DFT results

With r²SCAN+rVV10, we obtain for perovskite PbTiO3 with 4 Zr for Ti in 8 formula units (one quasi-random cell, stress-free, space group Cc, pseudocubic axes a ≤ b ≤ c) (remark: not checked against measurements; the cell is polar, so this may be a frozen ferroelectric's response; includes local shifts around the defects) an ionic polarization P_ion (nominal charges) of 46.6 μC cm⁻².
With PBEsol, we obtain for Ruddlesden-Popper Sr5Ti4O13 with 1 Pb for Sr in 2 formula units (stress-free, space group P1, the ideal Ruddlesden-Popper cell's axes a ≤ b) (remark: not checked against measurements; the cell is polar, so this may be a frozen ferroelectric's response; includes local shifts around the defects) an ionic polarization P_ion (nominal charges) of 3.9 μC cm⁻².
With LDA, we obtain for the perovskite compound NaTaO3 (film orientation (001), biaxial strain +2%, space group Amm2 (No. 38), pseudocubic frame with a ≤ b) (remark: not checked against measurements; the cell is polar, so this may be a frozen ferroelectric's response; its symmetry isn't settled; the soft mode is very sensitive to the pseudopotentials) an ionic polarization P_ion (nominal charges) of 8.3 μC cm⁻².
Calculations on La-substituted rutile TiO2 (8-f.u. supercell, 2 La_Ti, 1 oxygen vacancy) (lowest-energy configuration found, (101) film coherently strained to MoO2, space group P1, ideal rutile axes) with PBEsol (remark: not checked against measurements; the rutile cell is probably only metastable; the rutile cell is partly reconstructed; for one orientation of the dopants; the film keeps a shear from its dopants' order; undoped rutile TiO2 comes out much too soft; includes local shifts around the defects) yield an ionic polarization P_ion (nominal charges) of 10.0 μC cm⁻².
Calculations on perovskite BaZrO3:Bi,Na (1 Bi_Ba + 1 Na_Ba per 8 f.u.) (lowest-energy ordering sampled, stress-free Pm structure, pseudocubic axes labeled so that a ≤ b ≤ c) with PBEsol (remark: not checked against measurements; the cell is polar, so this may be a frozen ferroelectric's response; includes local shifts around the defects) yield an ionic polarization P_ion (nominal charges) of 15.6 μC cm⁻².
Calculations on perovskite BaZrO3 with 1 Zr vacancy and 2 O vacancies in 8 formula units (lowest arrangement found, stress-free, space group Pm, pseudocubic axes a ≤ b ≤ c) with r²SCAN+rVV10 (remark: not checked against measurements; the cell is polar, so this may be a frozen ferroelectric's response; includes local shifts around the defects) yield an ionic polarization P_ion (nominal charges) of 10.0 μC cm⁻².
Calculations on anatase TiO2 with 1 Nd for Ti and 1 F for O in 16 formula units (lowest arrangement found, stress-free, space group P1, the ideal anatase cell's axes a ≤ b) with LDA (remark: not checked against measurements; the cell is polar, so this may be a frozen ferroelectric's response; includes local shifts around the defects) yield an ionic polarization P_ion (nominal charges) of 3.2 μC cm⁻².
Calculations on perovskite BaTiO3:Na,Nb (2 Na_Ba + 2 Nb_Ti per 8 f.u.) (one fully relaxed SQS supercell, Cm symmetry, a_pc ≤ b_pc ≤ c_pc) with PBEsol (remark: not checked against measurements; the cell is polar, so this may be a frozen ferroelectric's response; includes local shifts around the defects) yield an ionic polarization P_ion (nominal charges) of 21.3 μC cm⁻².
With r²SCAN+rVV10, we obtain for perovskite SrTiO3:Ca,Zr (4 Ca_Sr + 4 Zr_Ti per 8 f.u.) (one SQS realization, zero-stress geometry, s.g. P1, a ≤ b ≤ c in pseudocubic notation) (remark: not checked against measurements; the perovskite cell's tilts and polarity may come from its cation order; the cell is polar, so this may be a frozen ferroelectric's response; omits the quantum motion that keeps real SrTiO3 non-polar; includes local shifts around the defects) an ionic polarization P_ion (nominal charges) of 6.9 μC cm⁻².
With r²SCAN+rVV10, we obtain for rutile-structured TiO2 with Ti-site co-substitution of 1 Zn and 2 Ta per 16-f.u. supercell (lowest in energy of the arrangements tried, relaxed to σ_ij = 0, Cm space group, indexed on the ideal rutile cell with a ≤ b) (remark: not checked against measurements; the rutile cell can't hold a distortion that may lower it; functionals disagree on how polar it is; the cell is polar, so this may be a frozen ferroelectric's response; undoped rutile TiO2 comes out much too soft; includes local shifts around the defects) an ionic polarization P_ion (nominal charges) of 3.2 μC cm⁻².
With LDA, we obtain for Ga-substituted rutile TiO2 (8-f.u. supercell, 2 Ga_Ti, 1 oxygen vacancy) (lowest-energy configuration found, (101) film coherently strained to IrO2, space group P1, ideal rutile axes) (remark: not checked against measurements; for one orientation of the dopants; the film keeps a shear from its dopants' order; undoped rutile TiO2 comes out much too soft; includes local shifts around the defects) an ionic polarization P_ion (nominal charges) of 11.4 μC cm⁻².
With r²SCAN+rVV10, we obtain for anatase TiO2 with 1 In for Ti and 1 interstitial Li in 16 formula units (lowest arrangement found, stress-free, space group Pm, the ideal anatase cell's axes a ≤ b) (remark: not checked against measurements; functionals give different space groups; the cell is polar, so this may be a frozen ferroelectric's response; includes local shifts around the defects) an ionic polarization P_ion (nominal charges) of 1.3 μC cm⁻².
Calculations on perovskite SrTiO3 with 2 Ba for Sr and 2 Zr for Ti in 8 formula units (one quasi-random cell, stress-free, space group Cc, pseudocubic axes a ≤ b ≤ c) with PBEsol (remark: not checked against measurements; the cell is polar, so this may be a frozen ferroelectric's response; omits the quantum motion that keeps real SrTiO3 non-polar; includes local shifts around the defects) yield an ionic polarization P_ion (nominal charges) of 20.3 μC cm⁻².
With r²SCAN+rVV10, we obtain for B1 MgO with 4 substitutional Be on the Mg sublattice per 16-formula-unit supercell (one SQS, (111)-oriented film, in-plane lattice fixed to that of TiN, space group P1, pseudocubic a ≤ b ≤ c) (remark: not checked against measurements; for one orientation of the dopants; the film keeps a shear from its dopants' order; includes local shifts around the defects) an ionic polarization P_ion (nominal charges) of 53.7 μC cm⁻².